Computed values

DFT (PBEsol) run on InBSb2 in P3m1 finished: average DOS within approximately ±0.2 eV of the Fermi level = 0.257 states/eV per atom, Fermi-surface average of vF = 4.920 10⁵ m/s
DFT (PBE) run on Ti2VCo3 in P3m1, under an applied pressure of 6 GPa finished: average DOS within approximately ±0.2 eV of the Fermi level = 1.195 states/eV per atom, spin polarisation of the electronic states near the Fermi level = -11.50 %, maximum site-projected spin moment = 0.855 Bohr magnetons
DFT (PBEsol) run on Cu2Cr2PAs in P4mm finished: average DOS within approximately ±0.2 eV of the Fermi level = 0.485 states/eV per atom, spin polarisation of the electronic states near the Fermi level = -0.61 %, maximum site-projected spin moment = 2.474 Bohr magnetons
DFT (PBE) run on AgCuIn in P3m1 finished: average DOS within approximately ±0.2 eV of the Fermi level = 0.272 states/eV per atom, Fermi-surface average of vF = 10.86 10⁵ m/s
DFT (PBEsol) run on SnCdTe2 in R-3m, at 3 GPa finished: average DOS within approximately ±0.2 eV of the Fermi level = 0.283 states/eV per atom, Fermi-surface average of vF = 7.141 10⁵ m/s
rSCAN run on TiZr2Al in Fm-3m, using the HfZr2Al cell parameters finished: average DOS within approximately ±0.2 eV of the Fermi level = 0.711 states/eV per atom, Fermi-surface average of vF = 3.126 10⁵ m/s, spin polarisation of the electronic states near the Fermi level = -33.93 %, maximum site-projected spin moment = 1.535 Bohr magnetons
DFT (PBEsol) run on CaLi5 in P6/mmm finished: average DOS within approximately ±0.2 eV of the Fermi level = 0.600 states/eV per atom
DFT (PBE) run on HgMn2SSe2 in Imm2 (remark: doubtful) finished: average DOS within approximately ±0.2 eV of the Fermi level = 0.066 states/eV per atom, spin polarisation of the electronic states near the Fermi level = 1.17 %